Calculations on BeSnAsP in I2<sub>1</sub>2<sub>1</sub>2<sub>1</sub> with r²SCAN yield an E<sub>form</sub> of -0.27 eV atom⁻¹.

With Meep, on r²SCAN, we obtain for α-Sr<sub>2</sub>CrO<sub>4</sub> in I4/mmm a wire-grid extinction ratio (ER) at λ = 248 nm of 9.7 dB and a WGP transmission T (λ = 248 nm) of 59 %.

Calculations on Ba<sub>3</sub>La<sub>4</sub>O<sub>9</sub> in R3 with r²SCAN yield an E<sub>form</sub> of -3.29 eV atom⁻¹.

Calculations on scheelite-type NaReO<sub>4</sub> with r²SCAN yield a calculated band gap of 4.07 eV.